Relaxed structures from a DFT study of interstitial N at the coincidence interface of B20 CoSi(001) with O-terminated α-quartz SiO2(0001)

They can include metastable forms and reference structures, such as a clean host or a free molecule. Learned potentials proposed many of the starting structures, and made any amorphous part.

A slab (Co81NO84Si116, net moment 5.3 μB), relaxed in r2SCAN with the first 53 atoms held:
282
Lattice="8.7644 0 0 -4.3822 17.5288 0 0 0 35.24" pbc="T T F"
Si 1.779 1.91 15.223
Si 1.935 6.838 15.227
Si 5.923 9.866 15.174
Si 1.665 12.05 15.224
Si -2.712 14.77 15.237
Si 5.79 0.029 15.268
Si 5.902 5.007 15.296
O 5.599 11.293 15.894
O 2.257 5.487 15.989
O 2.32 0.68 16.086
O -2.026 13.551 16.119
O 5.605 1.396 16.151
O 0.958 2.953 16.174
O -3.425 15.816 16.23
O 1.158 16.252 16.186
O 5.63 6.295 16.271
O 6.083 8.739 16.335
O 1.351 13.187 16.349
O 1.503 8 16.36
O 1.635 10.843 16.373
O 6.093 3.86 16.478
Si -2.283 12.115 17.011
Si 5.41 2.585 17.376
Si 5.689 7.503 17.513
Co 2.191 9.478 17.699
Si 1.246 11.928 17.727
Si 1.324 3.064 17.773
Si 1.353 16.142 17.834
Si -3.097 16.15 17.826
Co 2.169 0.791 17.932
Co 6.529 5.221 17.875
Co 2.159 5.287 17.875
Si 1.224 7.343 17.906
Co -2.199 9.685 18.043
Co 2.145 14.01 18.05
Co 6.538 0.801 18.093
Co -2.212 14.024 18.121
Si -0.047 0.686 18.599
Si -0.047 5.081 18.567
Si -0.059 9.455 18.641
Si 4.325 13.792 18.649
Co 3.506 2.916 18.703
Si 4.292 5.077 18.677
Si 4.324 9.534 18.676
Co -0.844 11.763 18.687
Si 4.316 0.619 18.761
Co 7.871 2.94 18.836
Co -0.959 7.318 18.767
Co 3.523 7.393 18.766
Si -0.055 13.936 18.759
Co 3.342 11.687 18.855
Co -0.933 16.084 18.909
Co 3.48 16.097 18.883
O 3.844 3.488 6.538
O -0.763 5.767 6.505
O 3.69 8.126 6.612
O -0.452 11.111 6.561
O -0.421 16.077 6.577
O 7.14 1.267 6.732
O 3.517 12.855 6.785
O 6.396 2.265 7.751
O 1.088 4.45 7.753
O 1.149 9.534 7.791
O 1.083 14.443 7.927
O 2.404 15.056 7.936
O 2.388 5.029 8.034
Si -0.183 5.534 7.994
Si 3.531 3.785 8.101
Si 3.532 8.799 8.073
O 2.457 10.097 8.082
Si -0.074 10.658 8.061
Si 3.466 13.761 8.118
Si -0.101 15.625 8.09
Si 7.649 1.364 8.268
O 4.851 14.477 8.538
O 0.299 2.002 8.616
O 4.867 9.467 8.678
O 0.43 6.817 8.753
O -1.313 9.952 8.81
O -1.335 14.921 8.849
O 2.893 2.535 8.915
O 4.76 4.419 8.933
O 7.416 4.91 8.927
O 0.47 11.816 9.043
O 0.449 16.809 9.045
O 3.003 7.641 9.074
O 7.362 0.181 9.313
O 2.986 12.825 9.347
Si -2.714 14.599 9.608
Si 1.508 2.199 9.673
Si 6.143 9.565 9.653
Si 6.116 4.528 9.797
Si 1.613 7.2 9.771
Si 1.66 12.227 10.039
Si 1.664 17.112 10.05
O 6.435 8.153 10.39
O -2.513 13.22 10.431
O 1.643 0.837 10.507
O 6.43 3.108 10.526
O 1.103 8.459 10.648
O 1.172 3.405 10.694
O -3.09 15.752 10.674
O 1.897 5.973 10.781
O 5.809 10.655 10.808
O 2.121 15.774 10.826
O 2.12 10.935 10.897
O 5.867 5.642 10.951
O 5.531 0.691 11.115
O 1.071 13.34 11.065
Si -2.839 12.091 11.52
Si -2.986 17.125 11.496
Si 1.47 4.676 11.627
Si 6.083 7.115 11.563
Si 1.506 9.65 11.635
Si 5.977 2.117 11.724
Si 1.543 14.669 11.845
O 4.729 7.599 12.309
O 4.549 12.436 12.307
O 0.099 4.942 12.448
O 0.127 10.055 12.367
O 4.404 17.287 12.36
O 4.727 2.753 12.51
O -1.698 17.088 12.47
O -1.659 12.012 12.644
O 0.268 15.277 12.612
O 7.232 1.9 12.727
O 2.689 4.423 12.652
O -1.489 7.052 12.674
O 2.614 9.186 12.707
O 2.715 14.293 12.898
Si 8.179 0.799 13.449
Si 3.838 8.403 13.373
Si -0.639 11.013 13.386
Si -0.652 16.328 13.415
Si 3.778 3.6 13.49
Si -0.539 6.009 13.469
Si 3.83 13.285 13.467
O 0.698 1.523 14.086
O 0.285 17.456 14.109
O 0.656 6.789 14.222
O 4.749 9.493 14.162
O 0.441 11.906 14.205
O 4.722 4.655 14.3
O 4.941 14.138 14.266
O -1.428 10.05 14.43
O 3.052 2.637 14.539
O 3.243 7.376 14.457
O 3.067 12.246 14.477
O -1.493 15.45 14.475
O 7.267 0.055 14.586
O 7.307 5.209 14.555
Co 1.259 2.032 20.029
Si 6.491 4.237 20.016
Si 2.148 4.269 20.017
Co 5.63 6.388 20.012
Si 2.144 8.655 20.026
Co 1.22 10.761 19.992
Co 5.625 2.042 20.096
Co 1.245 6.395 20.058
Si 6.487 8.641 20.052
Co 5.637 10.806 20.118
Si -2.289 12.985 20.094
Si 2.117 13.043 20.131
Co -3.166 15.174 20.133
Si -2.279 17.415 20.107
Si 2.139 17.412 20.131
Co 1.235 15.187 20.168
Si 3.484 2.07 20.881
Si 7.88 2.059 20.898
Si -0.893 6.44 20.865
Si 3.505 6.454 20.869
Si -0.918 10.829 20.855
Si 3.499 10.828 20.908
Co 0.03 4.192 20.974
Co 4.384 4.194 20.951
Co 0.01 8.578 20.954
Co 4.403 8.572 20.966
Co -0.009 12.941 21.01
Co 4.372 12.973 21.02
Si -0.913 15.21 20.975
Si 3.483 15.203 20.957
Co 0.012 17.343 21.048
Co 4.386 17.351 21.026
Co 2.172 0.754 22.244
Co 2.194 5.13 22.199
Co 6.572 5.116 22.186
Co -2.213 9.502 22.225
Co 2.182 9.512 22.197
Co 6.562 0.763 22.276
Si 1.319 2.88 22.289
Si 5.682 2.886 22.294
Si 1.321 7.263 22.272
Si 5.703 7.252 22.276
Si 1.303 11.643 22.297
Si 5.686 11.645 22.321
Co -2.219 13.879 22.268
Co 2.164 13.887 22.305
Si -3.092 16.024 22.359
Si 1.288 16.021 22.38
Si -0.066 0.707 23.143
Co 3.444 2.956 23.145
Si -0.061 5.087 23.09
Si 4.326 5.079 23.092
Co -0.936 7.313 23.127
Si -0.083 9.464 23.075
Si 4.333 9.453 23.099
Si 4.281 0.71 23.156
Co 7.811 2.954 23.151
Co 3.469 7.312 23.153
Co -0.961 11.698 23.174
Co 3.443 11.71 23.18
Si -0.085 13.841 23.163
Si 4.3 13.837 23.18
Co -0.968 16.083 23.213
Co 3.419 16.09 23.225
Co 1.256 2.031 24.434
Co 5.638 2.03 24.427
Co 1.264 6.384 24.401
Co 5.644 6.38 24.416
Si 2.145 8.619 24.445
Co 1.24 10.741 24.378
Si 2.141 4.251 24.495
Si 6.534 4.261 24.518
Si 6.527 8.613 24.503
Co 5.623 10.754 24.479
Co -3.177 15.126 24.509
Co 1.244 15.138 24.517
Si -2.267 12.993 24.578
Si 2.111 12.974 24.594
Si -2.283 17.376 24.603
Si 2.091 17.383 24.616
Si 3.453 10.776 25.236
Si 3.498 2.1 25.296
Si 7.883 2.077 25.308
Co 0.018 4.22 25.333
Co 4.405 4.23 25.337
Si 3.537 6.441 25.32
Si -0.847 6.459 25.317
Co 0.003 8.601 25.276
Co -0.082 17.393 25.344
Co 4.342 17.412 25.331
Co 4.411 8.562 25.357
Si -0.834 10.822 25.357
Co -0.056 13 25.359
Si -0.902 15.193 25.359
Si 3.475 15.282 25.398
Co 4.39 12.863 25.499
Co 2.2 5.146 26.593
Co 6.598 5.185 26.609
Si 1.335 7.342 26.609
Co -2.18 9.455 26.601
Co 2.245 9.46 26.558
Co 2.237 0.843 26.668
Co 6.575 0.822 26.666
Co -2.165 13.853 26.732
Co 2.313 13.876 26.741
Co 1.21 11.531 26.783
Si 1.312 2.953 26.879
Si 5.708 3.006 26.903
Si 5.7 7.27 26.963
Si 5.732 11.585 27.033
Co 1.02 16.068 27.02
Co -3.212 16.171 26.992
Co 7.884 2.961 27.44
Si 4.469 14.225 27.45
Si 0.013 0.822 27.463
Si 4.445 0.907 27.463
Co 3.514 3.017 27.451
Si 4.355 5.159 27.522
Co 3.423 7.282 27.502
Co -0.788 7.353 27.503
Si -0.019 9.507 27.49
Si 3.211 11.891 27.479
Si 0.069 13.799 27.545
Co 3.26 16.262 27.532
Si -0.05 5.064 27.589
Si 4.369 9.347 27.585
Co -0.903 11.703 27.558
Si -1.124 16.321 27.574
N 4.511 11.021 28.235
Si 1.545 6.401 28.742
Si 1.86 14.945 28.866
